Computed values

Q: What does PBEsol ΔSCF on r²SCAN+rVV10 geometries give for a surface Ru atom (bonded to 6 Al and 4 Ru, and to N of the adsorbate; 0.1 Å above the adsorbate-free surface's top heavy atom) beside intact adsorbed NH3 on bare RuAl(110) surface (coverage 1.00 × 10¹⁴ cm⁻²) (remark: its lab check passed, but had no case like this)?
A: The EB(Ru 3d5/2) − EB(substrate Ru 3d5/2) is 0.21 eV.